{"formula": "Si dangling-bond defect of the Si_2O≡Si type near the interface of SiO2 on Si(001)", "case": "1.2 Å into the Si from interface 1, total charge 0, reaction: Si-Cl + H2O → Si-OH + HCl", "xc": "HSE06", "remark": "one path at one site in one model; an end point may not be fully relaxed; not checked against measurements", "energy of the initial state relative to the neutral passivated site alone and H2O in the gas [eV]": -0.34, "energy of the transition state relative to the neutral passivated site alone and H2O in the gas [eV]": 0.95, "energy of the final state relative to the neutral passivated site alone and H2O in the gas [eV]": 0.83}
{"formula": "SiO2 layer on Si0.75Ge0.25(001) strained to match silicon in-plane", "case": "Si dangling bond (backed by two Si and one Ge, a centre of the Pb family) near the interface, 0.9 Å into the Si0.75Ge0.25 from interface 1, total charge 0, reaction: Si-F + H2O → Si-OH + HF", "xc": "HISS", "remark": "one path at one site in one model; the reactants have a lower arrangement; not checked against measurements", "energy of the initial state relative to the neutral passivated site alone and H2O in the gas [eV]": 0.16}